Computed values

Formula, Symmetry, System, Functional, Result, experimental value
tetragonal BaO2, "I4/mmm, #139", "(110) biaxial strain, ε = -1.5%", G0W0+BSE, E_b^exc of the direct-exciton ground state 0.609 eV; refractive index at 589 nm including excitonic effects 1.869, "unstrained BaO2 (I4/mmm): refractive index = 1.85 (at 589 nm, greatest principal value)"
BC4CuN4, "P-43m, #215", -, evGW0+BSE, E_b^exc of the direct-exciton ground state 1.580 eV; energy of the first bright exciton 4.387 eV; refractive index at 589 nm including excitonic effects 1.811, -